Simulation summary

Within HSE06, ZrTiNb₂Si₂ (space group P4mm, tetragonal) is found to have a density of states N(E) averaged over approximately EF ± 0.2 eV of 0.359 states/eV per atom, an elastic stiffness constant C11 of 188.1 GPa, an elastic stiffness constant C12 of 206.0 GPa, an elastic stiffness constant C13 of 81.50 GPa, an elastic stiffness constant C33 of 355.3 GPa and an elastic stiffness constant C44 of 90.44 GPa.
Within optB88-vdW, TaMo₃N₄ (space group P3̄m1, trigonal) is found to have a density of states N(E) averaged over approximately EF ± 0.2 eV of 0.387 states/eV per atom.
Within rVV10, ZrMoSe₃Te (space group P3m1, trigonal) (+4.5% [11̄00]/[0001] shear strain) is found to have a density of states N(E) averaged over approximately EF ± 0.2 eV of 0.381 states/eV per atom, an energy difference ΔE with respect to the unstrained lattice of 1.168 meV atom⁻¹ and a tangential stress of 0.339 GPa.
Within rVV10, VTe₂ (space group P3̄m1, trigonal) is found to have a density of states N(E) averaged over approximately EF ± 0.2 eV of 0.878 states/eV per atom, an average Fermi velocity of 1.849 10⁵ m/s, a spin polarization near EF of 73.74 % and a largest atomic spin magnetic moment of 1.359 μ_B.
ZnY₃N (space group Pmmm, orthorhombic) was studied in HSE12s, where its density of states N(E) averaged over approximately EF ± 0.2 eV equals 0.521 states/eV per atom.
Within mBEEF, Hf₂ZrSe₄Te₂ (space group P3m1, trigonal) is found to have a density of states N(E) averaged over approximately EF ± 0.2 eV of 0.147 states/eV per atom.
Ge₃Sn₆C (space group R3m, rhombohedral) (at a pressure of 1.5 GPa) was studied in HSE06, where its density of states N(E) averaged over approximately EF ± 0.2 eV equals 0.104 states/eV per atom.
MoN (space group P6₃/mmc, hexagonal) ((101̄0) biaxial strain, ε = +1.2%) was studied in LAK, where its density of states N(E) averaged over approximately EF ± 0.2 eV equals 0.352 states/eV per atom.
Within WC, Co₂Zn₂Si (space group P3̄m1, trigonal) is found to have a density of states N(E) averaged over approximately EF ± 0.2 eV of 0.582 states/eV per atom.
Hf₃NbN₃ (space group R3m, rhombohedral) was studied in OFR2, where its density of states N(E) averaged over approximately EF ± 0.2 eV equals 0.427 states/eV per atom.
Ni₂AuGa (space group P4/mmm, tetragonal) was studied in rSCAN (remark: doubtful: the average over energy may be far from the value at the Fermi level itself, and can even change the other way), where its density of states N(E) averaged over approximately EF ± 0.2 eV equals 0.439 states/eV per atom.
Within vdW-DF2, Mg₂AsCl (space group P4/mmm, tetragonal) is found to have a density of states N(E) averaged over approximately EF ± 0.2 eV of 0.162 states/eV per atom, an average Fermi velocity of 3.451 10⁵ m/s, a modulus of rigidity (Hill average) of 27.07 GPa, a Young's modulus E in the Hill approximation of 66.39 GPa, an elastic stiffness constant C11 of 66.27 GPa and an elastic stiffness constant C12 of 22.40 GPa.
Within AM05, TiRu₂RhAl₂ (space group Cmmm, orthorhombic) (+1.2% uniaxial deformation along [010]) is found to have a density of states N(E) averaged over approximately EF ± 0.2 eV of 0.426 states/eV per atom.
HfMnPt₂ (space group I4/mmm, tetragonal) was studied in AM05, where its density of states N(E) averaged over approximately EF ± 0.2 eV equals 0.683 states/eV per atom, its average Fermi velocity equals 4.112 10⁵ m/s, its spin polarization near EF equals -49.01 % and its largest atomic spin magnetic moment equals 3.442 μ_B.
Within vdW-DF-cx, In₂Ga₃AsBi₄ (space group R3m, rhombohedral) (in the unit cell of In₂Al₃AsBi₄) is found to have a density of states N(E) averaged over approximately EF ± 0.2 eV of 0.171 states/eV per atom.
Within PBEsol, CoNi₅ (space group P4/mmm, tetragonal) (+1.6% uniaxial deformation along [110]) is found to have a density of states N(E) averaged over approximately EF ± 0.2 eV of 1.387 states/eV per atom, a spin polarization near EF of -75.80 %, a largest atomic spin magnetic moment of 1.717 μ_B, an energy difference ΔE with respect to the unstrained lattice of 1.612 meV atom⁻¹ and a uniaxial tensile stress (negative in compression) of 3.089 GPa.
Ti₂HfBi (space group P4/mmm, tetragonal) was studied in PBEsol, where its density of states N(E) averaged over approximately EF ± 0.2 eV equals 1.176 states/eV per atom, its average Fermi velocity equals 2.260 10⁵ m/s, its modulus of rigidity (Hill average) equals 53.70 GPa, its Young's modulus E in the Hill approximation equals 139.0 GPa, its elastic stiffness constant C11 equals 152.2 GPa and its elastic stiffness constant C12 equals 109.8 GPa.
Within SCAN+rVV10, Mo₃W₅ (space group Cmmm, orthorhombic) is found to have a density of states N(E) averaged over approximately EF ± 0.2 eV of 0.413 states/eV per atom.
NbTiMoS₆ (space group P3m1, trigonal) was studied in MS-B86bl, where its density of states N(E) averaged over approximately EF ± 0.2 eV equals 0.411 states/eV per atom.
Within PBEsol, FeAu₂Sb (space group I4/mmm, tetragonal) (remark: not the ground state) is found to have a density of states N(E) averaged over approximately EF ± 0.2 eV of 1.107 states/eV per atom, an average Fermi velocity of 2.952 10⁵ m/s, a spin polarization near EF of -61.53 %, an elastic stiffness constant C11 of 117.2 GPa, an elastic stiffness constant C12 of 144.8 GPa and an elastic stiffness constant C13 of 106.3 GPa.
Within AM05, TaAu4 (space group I4/m) is found to have a density of states N(E) averaged over approximately EF ± 0.2 eV of 0.724 states/eV per atom.
Within optB88-vdW, MgFeGa (space group I4mm, tetragonal) (remark: not the ground state) is found to have a density of states N(E) averaged over approximately EF ± 0.2 eV of 0.820 states/eV per atom, an average Fermi velocity of 1.575 10⁵ m/s, a spin polarization near EF of -47.82 % and a largest atomic spin magnetic moment of 0.653 μ_B.
MoTi₄C₅ (space group I4/m, tetragonal) was studied in HSE12s, where its density of states N(E) averaged over approximately EF ± 0.2 eV equals 0.235 states/eV per atom.
Within rMS-RPBEl, Zr₃MoCN₃ (space group Amm2, orthorhombic) is found to have a density of states N(E) averaged over approximately EF ± 0.2 eV of 0.337 states/eV per atom.